Calculated properties

Mg4Zn3 [No. 139] | r2SCAN meta-GGA | ħω_p: 7.96 eV | root mean square (RMS) electron velocity on the Fermi surface: 12.0 ×10⁵ m/s | ρ_0λ product: 9.77 ×10⁻¹⁶ Ω m² | ω_p,min: 7.67 eV | maximum plasma energy ħω_p: 8.10 eV | resistivity–mean free path product along the best axis: 9.54 ×10⁻¹⁶ Ω m²
CrV3Se6 [P-1] | r2SCAN meta-GGA | ħω_p: 0.61 eV | root mean square (RMS) electron velocity on the Fermi surface: 1.18 ×10⁵ m/s | ρ_0λ product: 174 ×10⁻¹⁶ Ω m² | ω_p,min: 0.45 eV | maximum plasma energy ħω_p: 0.78 eV | resistivity–mean free path product along the best axis: 120 ×10⁻¹⁶ Ω m²